Calculated properties

Crystal & Symmetry & Functional & Density of electronic states g(E) within roughly 0.2 eV on either side of the Fermi level [states/eV per atom] \\
\hline
Sc6O & P-31m & DFT-HSE06 & 0.972 \\